Simulation summary

Hf2Al3C4 (P63/mmc); DFT-r2SCAN; shear modulus of elasticity 169 GPa; modulus of elasticity in tension 398 GPa
Co5Mn6Ge (No. 156); DFT-r2SCAN; shear modulus of elasticity 98 GPa; modulus of elasticity in tension 244 GPa
wulfenite (PbMoO4) (I41/a); DFT-r2SCAN; shear modulus of elasticity 26 GPa; modulus of elasticity in tension 70 GPa; vs measured: shear modulus = 25.05 GPa (298 K, Hill average from single-crystal elastic constants, ultrasonic pulse), Young's modulus = 66 GPa
Zr5BN4 (I4/m); DFT-r2SCAN; shear modulus of elasticity 164 GPa; modulus of elasticity in tension 401 GPa
Mn6SmGe6 (No. 191); DFT-r2SCAN; shear modulus of elasticity 92 GPa; modulus of elasticity in tension 223 GPa
Hf3YN4 (No. 166); DFT-PBEsol; shear modulus of elasticity 163 GPa; modulus of elasticity in tension 402 GPa
Sc2GeCl2 (No. 166); r²SCAN+D4; shear modulus of elasticity 17 GPa; modulus of elasticity in tension 42 GPa
Zn2Si2As3P (No. 5); r²SCAN+rVV10; shear modulus of elasticity 51 GPa; modulus of elasticity in tension 128 GPa
BaGaBi2 (I4/mmm); r²SCAN+rVV10; shear modulus of elasticity 11 GPa; modulus of elasticity in tension 30 GPa
Ni4ScP3 (No. 123); DFT-r2SCAN; shear modulus of elasticity 75 GPa; modulus of elasticity in tension 198 GPa
Fe6Sn23 (Fm-3m); DFT-r2SCAN; shear modulus of elasticity 24 GPa; modulus of elasticity in tension 63 GPa
Al2Mg3Se6 (No. 166); r²SCAN+rVV10; shear modulus of elasticity 25 GPa; modulus of elasticity in tension 62 GPa
Ag6SiO8S (No. 141); DFT-r2SCAN; shear modulus of elasticity 23 GPa; modulus of elasticity in tension 64 GPa
V3CaO5 (No. 63); DFT-r2SCAN; shear modulus of elasticity 87 GPa; modulus of elasticity in tension 225 GPa
CuLa3O6 (No. 10); r²SCAN+U; shear modulus of elasticity 53 GPa; modulus of elasticity in tension 141 GPa
Cd2P2Se6 (No. 148); r²SCAN+rVV10; shear modulus of elasticity 16 GPa; modulus of elasticity in tension 41 GPa
V2SiO5 (No. 70); r²SCAN+U; shear modulus of elasticity 73 GPa; modulus of elasticity in tension 195 GPa
La5Si3 (No. 140); DFT-r2SCAN; shear modulus of elasticity 29 GPa; modulus of elasticity in tension 74 GPa
TmMn6Ga2Sn4 (P6/mmm); DFT-r2SCAN; shear modulus of elasticity 55 GPa; modulus of elasticity in tension 131 GPa
RuAl3 (P42/mnm); DFT-r2SCAN; shear modulus of elasticity 73 GPa; modulus of elasticity in tension 183 GPa
Ti4ZnN3 (No. 194); DFT-r2SCAN; shear modulus of elasticity 124.9 GPa; modulus of elasticity in tension 310 GPa
Ti7ZrN8 (No. 225); DFT-r2SCAN; shear modulus of elasticity 189 GPa; modulus of elasticity in tension 465 GPa
Y4Te3Se2S2 (No. 12); r²SCAN+rVV10; shear modulus of elasticity 25 GPa; modulus of elasticity in tension 65 GPa
Sn2Sb2Se5 (No. 164); DFT-r2SCAN; shear modulus of elasticity 18 GPa; modulus of elasticity in tension 44 GPa